1. amorphous SiO2 with 4.1 OH per nm², MoCl5 adsorbed on a full inhibitor layer of methanesulfonic acid (bound by MeSO3H + OH* → CH3SO3* + H2O; 3.4 per nm²), 1.45 nm² cell: r²SCAN+rVV10 (remark: not checked against measurements; one patch of a glass that a learned potential made; the slab has a lower form) molecular adsorption energy (negative if bound) -0.78 eV
2. bare TiN(100) slab, butylsilane adsorbed, 1.16 nm² surface unit cell: rev-vdW-DF2//r²SCAN+rVV10 (remark: not checked against measurements) molecular adsorption energy (negative if bound) -0.92 eV
3. clean Ru(0001), tetrakis(dimethylamido)hafnium adsorbed on a full inhibitor layer of C6H6 (bound by C6H6 → C6H6*; 2.5 per nm²), less one molecule per cell,, 1.57 nm² surface unit cell: r²SCAN+rVV10 (remark: not checked against measurements; the inhibitors move aside, over an unknown barrier) molecular adsorption energy (negative if bound) -1.09 eV
4. amorphous Si3N4 with 4.3×10¹⁴ cm⁻² NH2 and 4.3×10¹⁴ cm⁻² NH, butanoic acid adsorbed, 1.16 nm² surface unit cell: HSE06-D3(BJ)//r²SCAN+rVV10 (remark: not checked against measurements; one patch of a glass that a learned potential made; the slab has a lower form) molecular adsorption energy (negative if bound) -1.19 eV
5. clean W(110), MoOF4 adsorbed on a full inhibitor layer of butanethiol (bound by BuSH → C4H9* + S* + ½ H2; 2.7 per nm²), less one molecule per cell,, 1.48 nm² surface unit cell: optB88-vdW//r²SCAN+rVV10 (remark: not checked against measurements) molecular adsorption energy (negative if bound) -3.55 eV
6. amorphous HfO2 with 6.7 OH/nm², tricarbonyl(trimethylenemethane)ruthenium adsorbed on a full inhibitor layer of bis(dimethylamino)dimethylsilane (bound by SiMe2(NMe2)2 + H* → SiC4H12N* + C2H7N; 1.7 per nm²), less one molecule per cell,, 1.19 nm² surface unit cell: optB88-vdW//r²SCAN+rVV10 (remark: not checked against measurements; one patch of a glass that a learned potential made) molecular adsorption energy (negative if bound) -1.05 eV
7. amorphous Al2O3 with 7.2 OH/nm², (tert-butyl)(dimethylamino)dimethylsilane adsorbed, 1.11 nm² surface unit cell: ωB97M-V//r²SCAN+rVV10 (remark: not checked against measurements; one patch of a glass that a learned potential made; the slab has a lower form) molecular adsorption energy (negative if bound) -1.10 eV